{"formula": "ordered Ba0.75Ca0.25", "sg": "Fm-3m", "case": "same cell size and shape as Ba3Sr", "xc": "WC", "density of states within about 0.2 eV of the Fermi level [states/eV per atom]": 1.734}
{"formula": "SrIrNi", "sg": "Imma", "xc": "SCAN", "density of states within about 0.2 eV of the Fermi level [states/eV per atom]": 0.680}
{"formula": "Ge3C", "sg": "R-3m", "case": "+0.8% isotropic strain within the (0001) plane", "xc": "HSE06", "density of states within about 0.2 eV of the Fermi level [states/eV per atom]": 0.059, "energy relative to the unstrained cell [meV/atom]": 1.539, "mean in-plane stress, positive in tension [GPa]": 1.763}
{"formula": "ordered Nb0.5Ta0.5Mo2", "sg": "Cmmm", "xc": "PBEsol", "density of states within about 0.2 eV of the Fermi level [states/eV per atom]": 0.444}
{"formula": "La2Ir2Ni", "sg": "Immm", "case": "+3% isotropic strain within the (001) plane", "xc": "r2SCAN", "density of states within about 0.2 eV of the Fermi level [states/eV per atom]": 0.477, "energy relative to the unstrained cell [meV/atom]": 23.87, "mean in-plane stress, positive in tension [GPa]": 5.808}
{"formula": "ordered PtS0.5Se1.5", "sg": "Cm", "case": "at a pressure of 4 GPa", "xc": "rVV10", "density of states within about 0.2 eV of the Fermi level [states/eV per atom]": 0.221}
{"formula": "TaNiP", "sg": "P-6m2", "case": "same cell size and shape as HfNiP", "xc": "rSCAN", "density of states within about 0.2 eV of the Fermi level [states/eV per atom]": 0.182, "mean Fermi velocity [10⁵ m/s]": 3.363, "largest spin moment on one atom [μB]": 0.000}
{"formula": "MgZrZn", "sg": "P4/nmm", "case": "+1.2% isotropic strain within the (001) plane", "xc": "optB88-vdW", "density of states within about 0.2 eV of the Fermi level [states/eV per atom]": 0.623}
{"formula": "Ti6PdPb", "sg": "Pm-3", "xc": "vdW-DF", "remark": "doubtful: the average over energy may be far from the value at the Fermi level itself, and can even change the other way", "density of states within about 0.2 eV of the Fermi level [states/eV per atom]": 1.105}
{"formula": "ScZrIr2", "sg": "Cmmm", "xc": "PBEsol", "density of states within about 0.2 eV of the Fermi level [states/eV per atom]": 0.516, "mean Fermi velocity [10⁵ m/s]": 5.503, "shear modulus (Hill average) [GPa]": 64.52, "Young's modulus (Hill average) [GPa]": 174.3, "Drude plasma energy (mean over directions) [eV]": 5.615, "resistivity times mean free path, ρλ (mean over directions) [10⁻¹⁶ Ω m²]": 10.64}
{"formula": "W2TiSe4Te2", "sg": "P3m1", "xc": "r²SCAN+rVV10", "density of states within about 0.2 eV of the Fermi level [states/eV per atom]": 0.299}
{"formula": "Sc2CrAuC", "sg": "P4/mmm", "case": "at a pressure of 4 GPa", "xc": "HSE06", "density of states within about 0.2 eV of the Fermi level [states/eV per atom]": 0.317, "spin polarisation near the Fermi level [%]": 0.83, "largest spin moment on one atom [μB]": 2.580}
{"formula": "Ag2Se", "sg": "P-3m1", "xc": "r2SCAN", "density of states within about 0.2 eV of the Fermi level [states/eV per atom]": 0.159, "mean Fermi velocity [10⁵ m/s]": 3.643}
{"formula": "HfTiPdCu", "sg": "P4mm", "xc": "HSE06", "density of states within about 0.2 eV of the Fermi level [states/eV per atom]": 0.462, "mean Fermi velocity [10⁵ m/s]": 4.385}
{"formula": "Zr2PdAu3Al2", "sg": "P3m1", "xc": "r2SCAN", "density of states within about 0.2 eV of the Fermi level [states/eV per atom]": 0.492}
{"formula": "Y2Pt6B", "sg": "Fm-3m", "xc": "vdW-DF2", "density of states within about 0.2 eV of the Fermi level [states/eV per atom]": 0.645}